DFT results

According to r²SCAN shifted to the HSE06 gap, Ca2RhNbO6 (P21/c) has a theoretical optical absorption onset relative to E_g of 0.18 eV, an absorption threshold for vertical transitions at α = 10 μm⁻¹ of 3.65 eV, an optical absorption coefficient for vertical transitions at a wavelength of 589 nm of 0.00 per μm and a theoretical maximum power conversion efficiency of a 0.5 μm thick solar cell from direct absorption of 6.0 %.